α-aluminium oxide (space group R-3c, no. 167), Re<sub>Al</sub>
functional: r²SCAN with HSE06 band edges
no-phonon line energy for hole trapping by the defect in charge state 0: 4.80 eV
structural relaxation energy after a defect of charge 0 captures a hole: 1.09 eV
average phonon energy for hole capture in charge state 0: 94 meV
lower bound on the Huang–Rhys factor S for hole capture in charge state 0: 11.5
classical barrier for nonradiative hole capture in charge state 0: 3.18 eV
emission FWHM at 300 K for hole capture in charge state 0: 0.77 eV

2H-molybdenum(IV) telluride, Al<sub>Mo</sub>
functional: r²SCAN+rVV10 with HSE06 band edges
remark: a charge may not be stable; this method missed its lab check on levels
zero-phonon line energy E<sub>ZPL</sub> for capture of an electron by the defect with charge 0: 0.70 eV
E<sub>rel</sub> (e⁻ capture at q = 0): 0.18 eV
mean phonon energy of the q → q − 1 electron-capture transition with q = 0: 16 meV
lower bound on the Huang–Rhys factor S for electron capture in charge state 0: 11.0
classical NMP barrier (e⁻ capture, initial charge state 0): 0.38 eV
emission linewidth at 300 K for electron capture by the 0 charge state: 0.23 eV

InAl<sub>7</sub>N<sub>8</sub> (space group Cm, no. 8), Zr<sub>Al</sub>, an ordered alloy, on the 4b site with 4 N neighbours at a mean 1.90 Å
functional: r²SCAN with HSE06 band edges + a polaron self-interaction correction
remark: this method missed its lab check on levels
no-phonon line energy for hole trapping by the defect in charge state 0: 3.89 eV
structural relaxation energy after a defect of charge 0 captures a hole: 0.77 eV
average phonon energy for hole capture in charge state 0: 73 meV
lower bound on the Huang–Rhys factor S for hole capture in charge state 0: 10.7
classical barrier for nonradiative hole capture in charge state 0: 3.13 eV
emission FWHM at 300 K for hole capture in charge state 0: 0.59 eV

GeSi<sub>3</sub> (space group P-4m2, no. 115), Nb<sub>Ge</sub>, an ordered alloy
functional: r²SCAN with HSE06 band edges
remark: a charge may not be stable; this method missed its lab check on levels
no-phonon line energy for hole trapping by the defect in charge state -1: 0.52 eV
structural relaxation energy after a defect of charge -1 captures a hole: 0.05 eV
emission FWHM at 300 K for hole capture in charge state -1: 0.12 eV

monoclinic As2Se3 (space group P21/c), Br on Se's site, on the 4e site with 2 As neighbours at a mean 2.43 Å
functional: r²SCAN+rVV10 with HSE06 band edges
remark: this method missed its lab check on levels
no-phonon line energy for hole trapping by the defect in charge state 0: 1.01 eV
structural relaxation energy after a defect of charge 0 captures a hole: 0.38 eV
average phonon energy for hole capture in charge state 0: 11 meV
lower bound on the Huang–Rhys factor S for hole capture in charge state 0: 35.4
classical barrier for nonradiative hole capture in charge state 0: 0.25 eV
emission FWHM at 300 K for hole capture in charge state 0: 0.33 eV

cubic zinc monoselenide, N<sub>Se</sub>
functional: DD-RSH-CAM
remark: this method missed its lab check on levels
zero-phonon line energy E<sub>ZPL</sub> for capture of an electron by the defect with charge 0: 2.79 eV
E<sub>rel</sub> (e⁻ capture at q = 0): 2.06 eV
mean phonon energy of the q → q − 1 electron-capture transition with q = 0: 14 meV
lower bound on the Huang–Rhys factor S for electron capture in charge state 0: 148.0
classical NMP barrier (e⁻ capture, initial charge state 0): 0.07 eV

ScAl<sub>7</sub>N<sub>8</sub> (space group Cm, no. 8), Na<sub>Al</sub>, an ordered alloy, on the 2a site with 4 N neighbours at a mean 1.91 Å
functional: r²SCAN with HSE06 band edges + a polaron self-interaction correction
remark: a lower state may be missing
zero-phonon line energy E<sub>ZPL</sub> for capture of an electron by the defect with charge -1: 3.25 eV
E<sub>rel</sub> (e⁻ capture at q = -1): 0.67 eV
mean phonon energy of the q → q − 1 electron-capture transition with q = -1: 77 meV
lower bound on the Huang–Rhys factor S for electron capture in charge state -1: 8.7
classical NMP barrier (e⁻ capture, initial charge state -1): 2.50 eV
emission linewidth at 300 K for electron capture by the -1 charge state: 0.56 eV

wurtzite cadmium(II) selenide (space group P6<sub>3</sub>mc, no. 186), Sb<sub>Cd</sub>
functional: DD-RSH-CAM
zero-phonon line energy E<sub>ZPL</sub> for capture of an electron by the defect with charge +2: 1.54 eV
E<sub>rel</sub> (e⁻ capture at q = +2): 0.37 eV
mean phonon energy of the q → q − 1 electron-capture transition with q = +2: 23 meV
lower bound on the Huang–Rhys factor S for electron capture in charge state +2: 16.6
classical NMP barrier (e⁻ capture, initial charge state +2): 0.91 eV
emission maximum assuming radiative electron capture by a center of charge +2: 1.17 eV

dicopper oxide (Cu<sub>2</sub>O) (space group Pn-3m, no. 224), Be<sub>Cu</sub>
functional: DFT-HSE06
remark: this method missed its lab check on levels
no-phonon line energy for hole trapping by the defect in charge state 0: 1.66 eV
structural relaxation energy after a defect of charge 0 captures a hole: 0.25 eV
average phonon energy for hole capture in charge state 0: 54 meV
classical barrier for nonradiative hole capture in charge state 0: 2.00 eV
PL peak position for radiative hole capture by the 0 charge state: 1.41 eV
emission FWHM at 300 K for hole capture in charge state 0: 0.31 eV

Si2ON2 (space group Cmc21), interstitial Ni
functional: r²SCAN with HSE06 band edges
remark: a lower state may be missing
no-phonon line energy for hole trapping by the defect in charge state 0: 3.77 eV
structural relaxation energy after a defect of charge 0 captures a hole: 1.95 eV
average phonon energy for hole capture in charge state 0: 53 meV
lower bound on the Huang–Rhys factor S for hole capture in charge state 0: 37.0
classical barrier for nonradiative hole capture in charge state 0: 0.42 eV
emission FWHM at 300 K for hole capture in charge state 0: 0.86 eV

HfO2 (space group Pca21), Ta on Hf's site
functional: DFT-HSE06
remark: this method missed its lab check on levels
no-phonon line energy for hole trapping by the defect in charge state 0: 4.68 eV
structural relaxation energy after a defect of charge 0 captures a hole: 0.91 eV
average phonon energy for hole capture in charge state 0: 78 meV
lower bound on the Huang–Rhys factor S for hole capture in charge state 0: 11.7
classical barrier for nonradiative hole capture in charge state 0: 3.91 eV
PL peak position for radiative hole capture by the 0 charge state: 3.77 eV

zinc-blende GeSi (space group F-43m), Ni on Ge's site
functional: r²SCAN with HSE06 band edges
remark: this method missed its lab check on levels
zero-phonon line energy E<sub>ZPL</sub> for capture of an electron by the defect with charge 0: 0.59 eV